Ru (space group P6_3/mmc, No. 194), C-Cl pair, with C interstitial and Cl substituting off-center for Ru,, 96-site cell, pair separation 4.78 Å, no common host neighbours, C with 6 and Cl with 3 Ru neighbours
functional: RPBE on rescaled r2SCAN geometries
remark: not checked against measurements; may include binding to the vacancy beside Cl; the interaction reaches far, so further shells and periodic images may matter
binding energy of the complex (positive if association is favoured): 0.085 eV

amorphous 5:1:6 indium-gallium-zinc oxide, O atom (bonded to 1 In and 3 Zn; 3.00 Å from the defect) at an O vacancy holding one H (charge +1; as H on metal; the missing O was bonded to 4 Zn; nearest metals Zn at 1.9 Å, Zn at 1.9 Å, Zn at 1.9 Å, Zn at 2.2 Å and Ga at 3.4 Å)
functional: r2SCAN
remark: not checked against measurements; a learned potential made the glass; without the cell's charged background, about 0.2 eV higher per unit of positive charge; with the core hole its sign may differ
initial-state O 1s core-level shift (CLS) from the mean O binding energy in the defect-free film: 0.12 eV
O 1s BE shift (initial state only, same atom, defective minus pristine): -0.10 eV